Simulation summary

Pr-Mg-Pt compound PrMgPt in P6̄2m, No. 189 | r²SCAN | unscreened plasma energy of the conduction electrons: 3.39 eV | minimum principal-axis bare plasma energy ħω_p,min: 2.92 eV | energy of the lowest plasmon mode: 12.22 eV | plasmonic figure of merit −ε′/ε″ at 633 nm: 0.23 | percentage of solar radiation absorbed by an opaque slab: 39 % | visible light transmittance of a 10 nm film: 27 %
Eu₃Cu₂Zn₂P₄ (europium copper zinc phosphide) in P3̄m1, No. 164 | r²SCAN | unscreened plasma energy of the conduction electrons: 1.36 eV | minimum principal-axis bare plasma energy ħω_p,min: 0.66 eV | energy of the lowest plasmon mode: 14.89 eV | percentage of solar radiation absorbed by an opaque slab: 66 % | visible light transmittance of a 10 nm film: 36 % | width of the hyperbolic region: 0.00 eV
Zr-Ni-Rh-Zn compound Zr₃NiRh₂Zn₃ in P6̄2m, No. 189 | r²SCAN | unscreened plasma energy of the conduction electrons: 3.48 eV | minimum principal-axis bare plasma energy ħω_p,min: 2.79 eV | energy of the lowest plasmon mode: 14.72 eV | percentage of solar radiation absorbed by an opaque slab: 39 % | visible light transmittance of a 10 nm film: 18 % | width of the hyperbolic region: 0.00 eV
Ni₃MoTe₄ (nickel molybdenum telluride) in P4̄3m, No. 215 | r²SCAN | unscreened plasma energy of the conduction electrons: 1.88 eV | energy of the lowest plasmon mode: 18.14 eV | percentage of solar radiation absorbed by an opaque slab: 56 % | visible light transmittance of a 10 nm film: 30 % | mean imaginary part of the interband dielectric function from 800 to 2500 nm: 11
Mg-Rh-Pd compound Mg₆Rh₅Pd in Cmmm, No. 65 | r²SCAN | unscreened plasma energy of the conduction electrons: 6.10 eV | minimum principal-axis bare plasma energy ħω_p,min: 5.94 eV | energy of the lowest plasmon mode: 15.15 eV | plasmonic figure of merit −ε′/ε″ at 633 nm: 0.40 | percentage of solar radiation absorbed by an opaque slab: 33 % | visible light transmittance of a 10 nm film: 32 %
Y-Pt-Zn compound YPtZn₃ in P2₁/m, No. 11 | r²SCAN | unscreened plasma energy of the conduction electrons: 4.59 eV | minimum principal-axis bare plasma energy ħω_p,min: 3.95 eV | energy of the lowest plasmon mode: 12.94 eV | plasmonic figure of merit −ε′/ε″ at 633 nm: 0.37 | percentage of solar radiation absorbed by an opaque slab: 34 % | visible light transmittance of a 10 nm film: 24 %
Sc-Ag-Ga compound ScAgGa₂ in P4/mmm, No. 123 | r²SCAN | unscreened plasma energy of the conduction electrons: 6.31 eV | minimum principal-axis bare plasma energy ħω_p,min: 5.94 eV | energy of the lowest plasmon mode: 13.67 eV | plasmonic figure of merit −ε′/ε″ at 633 nm: 0.27 | percentage of solar radiation absorbed by an opaque slab: 36 % | visible light transmittance of a 10 nm film: 23 %
TiAuZn in P-6m2 | r²SCAN | unscreened plasma energy of the conduction electrons: 3.59 eV | energy of the lowest plasmon mode: 12.24 eV | plasmonic figure of merit −ε′/ε″ at 633 nm: 0.11 | percentage of solar radiation absorbed by an opaque slab: 42 % | visible light transmittance of a 10 nm film: 23 % | mean imaginary part of the interband dielectric function from 800 to 2500 nm: 34